DFT results

monoclinic Ni<sub>2</sub>PtF<sub>8</sub> (space group #12) was studied in r²SCAN+U, where its minimum platinum–fluorine bond distance d<sub>min</sub> equals 1.94 angstrom and its minimum nickel–fluorine bond distance d<sub>min</sub> equals 1.96 angstrom.
orthorhombic Hf<sub>2</sub>TiPd<sub>3</sub> (space group #65) was studied in r2SCAN, where its minimum hafnium–palladium bond distance d<sub>min</sub> equals 2.77 angstrom and its minimum titanium–palladium bond distance d<sub>min</sub> equals 2.81 angstrom.
Within r2SCAN, cubic TaMnRuSi (space group #216) is found to have a minimum manganese–silicon bond distance d<sub>min</sub> of 2.58 angstrom, a minimum tantalum–manganese bond distance d<sub>min</sub> of 2.58 angstrom and a minimum tantalum–ruthenium bond distance d<sub>min</sub> of 2.58 angstrom.
Y2Bi2O (space group C2/m) was studied in r²SCAN+rVV10, where its minimum yttrium–oxygen bond distance d<sub>min</sub> equals 2.19 angstrom and its shortest Bi–Bi bond length equals 3.12 angstrom.
Ba2PtAs3 (space group Fmmm) was studied in r²SCAN+rVV10, where its minimum platinum–arsenic bond distance d<sub>min</sub> equals 2.40 angstrom, its shortest As–As bond length equals 2.44 angstrom and its minimum barium–arsenic bond distance d<sub>min</sub> equals 3.27 angstrom.
Within r2SCAN, Ca2MgAu4Zn3 (space group P-4m2) is found to have a minimum gold–zinc bond distance d<sub>min</sub> of 2.51 angstrom, a minimum magnesium–gold bond distance d<sub>min</sub> of 2.68 angstrom and a minimum calcium–zinc bond distance d<sub>min</sub> of 3.26 angstrom.
Within r²SCAN+rVV10, inverse perovskite Ba<sub>3</sub>GeO (space group #62) is found to have a minimum barium–oxygen bond distance d<sub>min</sub> of 2.72 angstrom and a minimum barium–germanium bond distance d<sub>min</sub> of 3.30 angstrom.
potassium ferricyanide (K<sub>3</sub>Fe(CN)<sub>6</sub>), 1M polytype was studied in r2SCAN, where its minimum carbon–nitrogen bond distance d<sub>min</sub> equals 1.16 angstrom, its minimum iron–carbon bond distance d<sub>min</sub> equals 1.91 angstrom and its minimum potassium–nitrogen bond distance d<sub>min</sub> equals 2.78 angstrom.
Within r²SCAN+rVV10, orthorhombic Ag(NH<sub>3</sub>)CN (space group #57) is found to have a minimum nitrogen–hydrogen bond distance d<sub>min</sub> of 1.02 angstrom, a minimum carbon–nitrogen bond distance d<sub>min</sub> of 1.16 angstrom and a minimum silver–carbon bond distance d<sub>min</sub> of 2.02 angstrom.
rhombohedral BiBO<sub>3</sub> (bismuth orthoborate) (space group #167) was studied in r2SCAN, where its minimum boron–oxygen bond distance d<sub>min</sub> equals 1.38 angstrom and its minimum bismuth–oxygen bond distance d<sub>min</sub> equals 2.37 angstrom.
Within r2SCAN, orthorhombic TlAgPuS<sub>3</sub> (space group #63) is found to have a minimum silver–sulfur bond distance d<sub>min</sub> of 2.46 angstrom, a minimum plutonium–sulfur bond distance d<sub>min</sub> of 2.71 angstrom and a minimum thallium–sulfur bond distance d<sub>min</sub> of 3.15 angstrom.
Within r²SCAN+rVV10, orthorhombic Na<sub>3</sub>SrEu<sub>2</sub>Sb<sub>3</sub> (space group #38) is found to have a minimum sodium–antimony bond distance d<sub>min</sub> of 3.08 angstrom, a minimum europium–antimony bond distance d<sub>min</sub> of 3.37 angstrom and a minimum strontium–antimony bond distance d<sub>min</sub> of 3.44 angstrom.
hexagonal Zr<sub>3</sub>Cu<sub>3</sub>Al<sub>2</sub> (space group #189) was studied in r2SCAN, where its minimum copper–aluminum bond distance d<sub>min</sub> equals 2.41 angstrom and its minimum zirconium–copper bond distance d<sub>min</sub> equals 2.86 angstrom.
Within r2SCAN, orthorhombic MoSi (space group #63) is found to have a minimum molybdenum–silicon bond distance d<sub>min</sub> of 2.45 angstrom.
orthorhombic Cs<sub>2</sub>In<sub>2</sub>As<sub>2</sub>O<sub>7</sub> (space group #44) was studied in r2SCAN, where its minimum arsenic–oxygen bond distance d<sub>min</sub> equals 1.76 angstrom, its minimum indium–oxygen bond distance d<sub>min</sub> equals 2.01 angstrom and its minimum cesium–oxygen bond distance d<sub>min</sub> equals 2.93 angstrom.
monoclinic LaRhZn<sub>3</sub> (space group #11) was studied in r2SCAN, where its minimum rhodium–zinc bond distance d<sub>min</sub> equals 2.52 angstrom, its shortest Zn–Zn bond length equals 2.55 angstrom and its minimum lanthanum–rhodium bond distance d<sub>min</sub> equals 2.92 angstrom.
tetragonal YPd<sub>6</sub>In (space group #123) was studied in r2SCAN, where its minimum palladium–indium bond distance d<sub>min</sub> equals 2.82 angstrom, its shortest Pd–Pd bond length equals 2.82 angstrom and its minimum yttrium–palladium bond distance d<sub>min</sub> equals 2.87 angstrom.
Within r2SCAN, orthorhombic CoRh<sub>2</sub>Pt<sub>6</sub> (space group #69) is found to have a minimum cobalt–platinum bond distance d<sub>min</sub> of 2.68 angstrom and a minimum rhodium–platinum bond distance d<sub>min</sub> of 2.69 angstrom.
BaAgPuTe3 (space group Cmcm) was studied in r²SCAN+rVV10, where its minimum silver–tellurium bond distance d<sub>min</sub> equals 2.79 angstrom, its minimum plutonium–tellurium bond distance d<sub>min</sub> equals 3.13 angstrom and its minimum barium–tellurium bond distance d<sub>min</sub> equals 3.46 angstrom.
Within r2SCAN, rhombohedral Rb<sub>4</sub>ZnF<sub>6</sub> (space group #167) is found to have a minimum zinc–fluorine bond distance d<sub>min</sub> of 2.07 angstrom and a minimum rubidium–fluorine bond distance d<sub>min</sub> of 2.71 angstrom.
monoclinic LiTl<sub>5</sub>Br<sub>6</sub> (space group #12) was studied in r²SCAN+rVV10, where its minimum lithium–bromine bond distance d<sub>min</sub> equals 2.76 angstrom and its minimum thallium–bromine bond distance d<sub>min</sub> equals 3.18 angstrom.
Within r2SCAN, monoclinic PdAg<sub>4</sub>Au (space group #12) is found to have a shortest Ag–Ag bond length of 2.83 angstrom and a minimum palladium–gold bond distance d<sub>min</sub> of 2.86 angstrom.
cubic CaMnO<sub>2</sub> (space group #227) was studied in r²SCAN+U, where its minimum manganese–oxygen bond distance d<sub>min</sub> equals 2.27 angstrom and its minimum calcium–oxygen bond distance d<sub>min</sub> equals 2.35 angstrom.
Within r2SCAN, triclinic Am<sub>3</sub>SbO<sub>7</sub> (space group #2) is found to have a minimum antimony–oxygen bond distance d<sub>min</sub> of 1.96 angstrom and a minimum americium–oxygen bond distance d<sub>min</sub> of 2.22 angstrom.